Calculated properties

Calculations on Nb on Hf's site next to Sn on Hf's site in monoclinic HfO2 (P21/c) (charge +1) with r2SCAN (remark: such values missed their lab check, which had only other elements) yield an initial-state shift in Hf 4f core-electron binding energy (ΔCEBE) from its perfect-crystal value, for a single atom 3.2 Å from the defect center of 0.33 eV and an initial-state shift in Hf 4f core-electron binding energy (ΔCEBE) from its perfect-crystal value, for a single atom 4.4 Å from the defect center of 0.10 eV.

With r2SCAN, we obtain for an O atom (bonded to 1 In, 1 Ga and 1 Zn; 2.77 Å from the defect) at an O vacancy holding one H (charge +1; as H on metal; the missing O was bonded to 1 In, 1 Ga and 1 Zn; nearest metals In at 1.7 Å, Zn at 2.1 Å, Ga at 2.4 Å, In at 3.2 Å and In at 3.4 Å) in amorphous In-Ga-Zn oxide (In:Ga:Zn = 2:3:1) (remark: such values missed their lab check; a learned potential made the glass; includes a lasting rearrangement of the glass) a C_Q (e²qQ/h) of ¹⁷O of 3.87 MHz and an electric-field-gradient (EFG) asymmetry η of 0.51.

Calculations on vacancy-assisted Re migration in tetragonal niobium trialuminide (NbAl3) (I4/mmm) (Re substituting for Al together with an Al vacancy as the initial state, whose lowest-energy solute-vacancy complex places Re on an Nb site) with optB86b-vdW on r²SCAN geometries (remark: not checked against measurements; the host rearranges differently round the pair and the lone vacancy) yield a solute–vacancy binding energy (positive = attractive) of 0.76 eV.

With HSE06, we obtain for Hf0.5Zr0.5O2:Ge,Ce (6.25 and 6.25 cat%, respectively) in the monoclinic P21/c phase (σ = 0, single SQS configuration, Hf14Zr14Ge2Ce2O64) (remark: not checked against measurements) a shortest edge length of the pseudo-cubic unit cell of 5.142 Å, an intermediate-length cell edge in the pseudocubic setting of 5.144 Å and a pseudocubic long-axis length of 5.381 Å.

With r²SCAN+rVV10, we obtain for the reaction CCl4(g) → CCl3* + Cl* (dissociative adsorption; CCl3 goes to the P atom and Cl to the In atom) at the two atoms of one dimer (bare In and bare P) on clean InP(001)-2×4 with mixed dimers (2.77 nm² cell) (remark: this method missed its lab check on barriers) an activation barrier from the adsorbed state of 0.35 eV, a transition-state energy relative to the separated reactants of -0.10 eV, an Ea,rev of 2.33 eV and an overall barrier height, largest energy difference between any state and a later, higher one of 0.35 eV.

Calculations on a C atom (bonded to 4 Si at 1.86 to 2.03 Å; 2.9 Å from the defect's centre; 1.0 Å into the 4H-SiC from the interface) at interstitial H (charge -1; 1.2 Å into the amorphous SiO2 from the interface) in a stack of SiO2/4H-SiC(1-100) with HSE06 (remark: one small model of the interface; its carriers may lie in a trap of the stack's own; atoms move off their sites; the H stays a proton, with its electrons on the stack's own atoms) yield an IAO-derived net atomic charge q(C) in the ground state of -1.12 e.

With ωB97X-D3(BJ), we obtain for the product complex of the gas-phase abstraction Ru(EtCp)2 + F → Ru(cyclo[C(CH2CH2)CHCHCHCH])(EtCp) + HF (doublet state) a S − ΣS(free reactants) at 298 K, 1 bar of -100.1 J/(mol K), a q_Hirshfeld (first reactant fragment) of 0.24 e and a total spin population on the atoms of the first reactant of 1.00.

With transition-state theory on rev-vdW-DF2, we obtain for one Y atom adsorbed on bare β-Mo2N-type tetragonal W2N(001) (remark: the same calculation in r2SCAN+rVV10 missed its lab check on barriers; the surface is metastable, as it has a lower form) an adatom hop rate per path along the easy diffusion direction at 25 °C of 1.1 s⁻¹, an adatom hop rate per path along the easy diffusion direction at 100 °C of 310 s⁻¹, an adatom hop rate per path along the easy diffusion direction at 250 °C of 200000 s⁻¹ and an adatom hop rate per path along the easy diffusion direction at 400 °C of 6.9e+06 s⁻¹.

With r²SCAN+rVV10//rev-vdW-DF2, we obtain for the reaction Al(EtCp)Cl* → AlCl* + (EtCp)* on Al/Ru-terminated RuAl(110) (remark: this method puts whole depositions too far uphill; an adsorbate's ring lies on the surface, and has nearly left its metal; the slab's lower magnetic state isn't used) a reaction energy with each species adsorbed separately of -0.43 eV.

Calculations on MoF5 adsorbed on a silicon-terminated Mo3Si(110) slab precovered with 5.2 iodine atoms per nm² (slab area 1.35 × 10⁻¹⁴ cm² per cell) with rev-vdW-DF2 (remark: this method missed its lab check on clean surfaces) yield a binding energy to the surface (negative if bound) of -2.19 eV.

With rev-vdW-DF2//r²SCAN+rVV10, we obtain for the reaction Cl* → Cl(g) (desorption of a radical) at a surface Al atom on otherwise uncovered (110) surface of AlAs (one As neighbor left uncapped, A_cell = 1.36 nm²) (remark: not checked against measurements) an energy of desorption of 3.08 eV.

Calculations on the reaction Rh(CH3C(O)CHC(CH2)O)(acac)2* → Rh(acac)2* + CH3C(O)CHC(CH2)O* on Rh(111) precovered with 23.5 B per nm² (1.57 nm² cell, acac: acetylacetonate) with RPBE//rev-vdW-DF2 (remark: the surface itself rearranges; the layer rearranges into a higher form than its reference, and a lower one may exist; the layer has a lower arrangement that the search missed; counts from the reactant's rearranged layer; the search may have missed a lower arrangement of the layer) yield a reverse activation barrier from the separately adsorbed products of 2.77 eV.

With rev-vdW-DF2//r²SCAN+rVV10, we obtain for RuO4 on a Si0.5Ge0.5(100) slab with Si-bound OH and Ge-bound H on each dimer, on alternating sides of the row (coverage 0.82 per nm², reacted: split into RuO2 (on Ge and Si), O (on Si) and O (on Ge and Si), 2 Ru-O bonds opened) (remark: not checked against measurements; one random arrangement of the alloy; other products may be lower) an adsorption energy with surface reaction, referenced to the gas-phase molecule (exothermic negative) of -5.98 eV.

With HSE06, we obtain for a Ge_Si-Al_Si pair in 4H-carborundum (4H polytype, charge 0, spin 1/2, on the hexagonal site of Si and the hexagonal site of Si, about C1 symmetry, nucleus: C with 3 Si at 1.85 to 1.87 Å and 1 Al at 2.01 Å, with the most spin) (remark: probably depends on the cell's size) a ¹³C hyperfine tensor eigenvalue with the smallest absolute value of -2.65 MHz, an intermediate-magnitude principal value of the ¹³C hyperfine tensor of -2.76 MHz, a largest-magnitude principal component of the carbon-13 HFC tensor of 51.5 MHz and a core polarisation term of the ¹³C isotropic HFCC of -20.9 MHz.

Calculations on Zn hopping between interstitial positions in hexagonal zirconium (Zr) (P63/mmc) with r2SCAN (remark: this method missed its lab check; a lower path may be missing) yield a maximum saddle-point energy along the path, referenced to the guest atom on a substitutional site of 2.07 eV.

Calculations on an In atom (neighbours O at 2.12, 2.18, 2.19, 2.26, 2.31 and 2.46 Å; nearest metal In at 3.40 Å; 4.68 Å from the defect) at an O vacancy with one H 2.6 Å away (charge 0; as H on metal; the missing O was bonded to 3 In; the metals nearest to the vacant site are In at 2.0 Å, In at 2.1 Å, In at 2.3 Å, Zn at 3.3 Å and Zn at 3.3 Å) in amorphous InZnO_x (In/Zn = 5/1) with r2SCAN (remark: not checked against measurements; a learned potential made the glass; it may ionize in a larger cell; this method's Ga and In couplings were 30 to 70% too small in two measured radicals; the isotropic part lacks core polarization; this form is never the stable one in HSE06) yield a ¹¹⁵In isotropic hyperfine coupling constant of 101 MHz, a principal value of A(¹¹⁵In) with the smallest magnitude of 99.0 MHz, a principal value of A(¹¹⁵In) with the second-largest magnitude of 99.0 MHz and a ¹¹⁵In hyperfine interaction along the principal axis of strongest coupling of 103 MHz.